We ran MACE-MPA-0 (machine-learned potential) on CaLaNi2Pb2 in P-3m1 and found that its G_VRH is 25.27 GPa, its polycrystalline Young's modulus (Hill) is 66.74 GPa, its elastic stiffness constant C11 is 115.0 GPa, its elastic stiffness constant C12 is 77.13 GPa, its elastic stiffness constant C13 is 39.44 GPa and its elastic stiffness constant C33 is 64.39 GPa.
We ran PET-MAD-S 1.6+D3(BJ) (machine-learned potential) on Be2Cd3SSe4 in Imm2, orthorhombic and found that its G_VRH is 25.49 GPa, its polycrystalline Young's modulus (Hill) is 66.91 GPa, its polycrystalline Poisson's ratio ν (Hill average) is 0.313, its longitudinal acoustic velocity (polycrystalline average) is 4.244 km s⁻¹, its speed of sound (shear waves, polycrystal) is 2.216 km s⁻¹ and its Debye temperature ΘD from the average sound velocity is 261.4 K.
When Be2SbN3 in Cmc21, orthorhombic is calculated with PET-OMat-S (machine-learned potential), the G_VRH is 121.3 GPa, the polycrystalline Young's modulus (Hill) is 291.2 GPa, the polycrystalline Poisson's ratio ν (Hill average) is 0.200, the longitudinal acoustic velocity (polycrystalline average) is 7.964 km s⁻¹, the speed of sound (shear waves, polycrystal) is 4.876 km s⁻¹ and the Debye temperature ΘD from the average sound velocity is 747.4 K.
We ran SevenNet-l3i5 (machine-learned potential) on NaNi2Ga in P63/mmc, hexagonal and found that its G_VRH is 21.30 GPa, its polycrystalline Young's modulus (Hill) is 55.80 GPa, its elastic stiffness constant C11 is 171.5 GPa, its elastic stiffness constant C12 is 82.64 GPa, its elastic stiffness constant C13 is -5.97 GPa and its elastic stiffness constant C33 is 58.49 GPa.
When Mn4PdPt in Amm2, orthorhombic is calculated with MACE-MPA-0 (machine-learned potential), the G_VRH is 55.81 GPa, the polycrystalline Young's modulus (Hill) is 138.7 GPa, the polycrystalline Poisson's ratio ν (Hill average) is 0.243, the longitudinal acoustic velocity (polycrystalline average) is 3.930 km s⁻¹, the speed of sound (shear waves, polycrystal) is 2.290 km s⁻¹ and the Debye temperature ΘD from the average sound velocity is 317.2 K.
We ran SevenNet-l3i5+D3(BJ) (machine-learned potential) on Ba3Mg2Cu2As4 in P-3m1, trigonal and found that its G_VRH is 28.78 GPa, its polycrystalline Young's modulus (Hill) is 73.10 GPa, its elastic stiffness constant C11 is 93.85 GPa, its elastic stiffness constant C12 is 36.66 GPa, its elastic stiffness constant C13 is 34.07 GPa and its elastic stiffness constant C33 is 80.89 GPa.
When Hf5Sb4 in I4/m is calculated with MACE-MPA-0 (machine-learned potential), the G_VRH is 29.25 GPa, the polycrystalline Young's modulus (Hill) is 72.01 GPa, the elastic stiffness constant C11 is 72.92 GPa, the elastic stiffness constant C12 is 43.37 GPa, the elastic stiffness constant C13 is 23.56 GPa and the elastic stiffness constant C33 is 76.23 GPa.
We ran r²SCAN on Mg3Ga2O6 in R3m, rhombohedral and found that its G_VRH is 52.16 GPa, its polycrystalline Young's modulus (Hill) is 141.1 GPa, its elastic stiffness constant C11 is 236.7 GPa, its elastic stiffness constant C12 is 155.4 GPa and its elastic stiffness constant C13 is 98.82 GPa.